First-principles data

Compound & Case & Functional & Remark & Thermochemical threshold energy at 0 K [eV] \\
\hline
gas-phase dissociative electron attachment e⁻ + MoCl3(OiPr) → MoCl2(OiPr) + Cl⁻ & - & PBE0-D3(BJ)//ωB97X-D3(BJ) & not checked against measurements & -0.09 \\
gas-phase electron-impact dissociative ionization e + TaOBr$_2$ → TaOBr⁺ + Br + 2e & - & r2SCAN-D4//ωB97X-D3(BJ) & not checked against measurements & 12.48 \\
gas-phase negative ion formation via e⁻ + RuOF → RuF + O⁻ & - & ωB97M-V//ωB97X-D3(BJ) & not checked against measurements; unsure, as CCSD(T) disagrees; a ground state's spin is unsure & 3.43 \\
the gas-phase dissociative electron attachment e⁻ + Bi(SiH3)2 → Bi(SiH3)⁻ + SiH3 & - & PBE0-D3(BJ)//ωB97X-D3(BJ) & not checked against measurements & 0.42 \\
appearance of La⁺ from gas-phase LaH under electron impact (co-products: H + 2 e⁻) & - & r2SCAN-D4//ωB97X-D3(BJ) & not checked against measurements; an atom's spin-orbit lowering may be too small & 8.16 \\
the gas-phase ion-pair formation e⁻ + 1,4-C6H4F2 → C6H3F2⁺ (SMILES Fc1[c]cc(F)cc1) + H⁻ + e⁻ & parent molecule: 1,4-difluorobenzene & r2SCAN-D4//ωB97X-D3(BJ) & not checked against measurements & 12.99 \\
appearance of Sb⁺ from gas-phase SbCl under electron impact (co-products: Cl + 2 e⁻) & - & ωB97M-V//ωB97X-D3(BJ) & not checked against measurements; an atom's spin-orbit lowering may be too small & 11.74 \\
the gas-phase dissociative ionization e⁻ + CuHCl → CuCl⁺ + H + 2 e⁻ & - & PBE0-D3(BJ)//ωB97X-D3(BJ) & not checked against measurements & 11.42 \\